Computed values

With r2SCAN, we obtain for Al28In7As12S2Sb21 (No. 1) (well-separated dopants) a theoretical E_LUMO − E_HOMO of 0.000 eV.